Computed values

When C$_{16}$H$_{16}$HgN$_2$O$_8$S$_2$ (No. 2) is calculated with r2SCAN+rVV10 shifted to the HSE06 gap, the refractive index at 589 nm in a direction 33° from the a axis is 1.63, the 589 nm refractive index along an indicatrix axis inclined at 56° to b is 1.95 and the 589 nm refractive index along an indicatrix axis inclined at 34° to b is 2.10.
We ran r2SCAN+U shifted to the HSE06 gap on Bi$_7$Fe$_3$O$_{21}$Ti$_3$ (No. 8) and found that its refractive index along a* (λ = 589 nm) is 2.39, its n$_c$(589 nm) is 2.45 and its refractive index n$_b$ at 589 nm is 2.47.
When BiCr$_2$GaS$_6$ (No. 11) is calculated with r2SCAN shifted to the HSE06 gap, the index of refraction at 589 nm almost perpendicular to the ab-plane is 3.29, the refractive index at 589 nm in a direction 3° from the a axis is 3.35 and the refractive index n$_b$ at 589 nm is 3.47.
When CuRbS$_2$SeTi (No. 11) is calculated with r2SCAN shifted to the HSE06 gap, the refractive index n$_b$ at 589 nm is 2.86, the refractive index at 589 nm in a direction 30° from the a axis is 2.76 and the 589 nm refractive index for polarization 54° off the c-axis is 4.68.
We ran r2SCAN shifted to the HSE06 gap on CuF$_5$Zn (No. 14) and found that its refractive index at 589 nm in a direction 22° from the a axis is 1.86, its 589 nm refractive index for polarization 42° off the c-axis is 1.91 and its refractive index n$_b$ at 589 nm is 1.92.
When CuHoO$_8$W$_2$ (No. 13) is calculated with r2SCAN shifted to the HSE06 gap, the refractive index n$_b$ at 589 nm is 2.50, the refractive index at 589 nm in a direction 34° from the a axis is 2.71 and the 589 nm refractive index for polarization 11° off the c-axis is 3.05.
We ran r2SCAN+rVV10 shifted to the HSE06 gap on C$_{18}$H$_{16}$O$_4$S$_2$ (No. 2) and found that its refractive index at 589 nm in a direction 48° from the a axis is 1.70, its 589 nm refractive index for polarization 41° off the c-axis is 2.12 and its refractive index at 589 nm in a direction 49° from the a axis is 3.69.
When MnO$_6$WZn (No. 102) is calculated with r2SCAN+U shifted to the HSE06 gap, the ordinary refractive index at 589 nm is 2.71 and the n$_c$(589 nm) is 2.74.
We ran r2SCAN shifted to the HSE06 gap with spin–orbit coupling on BrI$_2$PbTl (No. 63) and found that its index of refraction along a at a wavelength of 589 nm is 3.01, its refractive index n$_b$ at 589 nm is 2.89 and its n$_c$(589 nm) is 2.65.
We ran r2SCAN shifted to the HSE06 gap with spin–orbit coupling on Be$_2$F$_8$SrTl$_2$ (No. 5) and found that its RI (λ = 589 nm, ⊥ ab plane) is 1.69, its index of refraction along a at a wavelength of 589 nm is 1.73 and its refractive index n$_b$ at 589 nm is 1.73.
We ran r2SCAN+rVV10 shifted to the HSE06 gap on PaPu$_3$Rb$_3$S$_8$ (No. 166) and found that its ordinary refractive index at 589 nm is 2.13 and its n$_c$(589 nm) is 2.03.
We ran r2SCAN shifted to the HSE06 gap on BrCl$_2$Li$_6$N (No. 12) and found that its 589 nm refractive index for polarization 20° off the c-axis is 1.77, its refractive index n$_b$ at 589 nm is 1.81 and its refractive index at 589 nm in a direction 14° from the a axis is 1.81.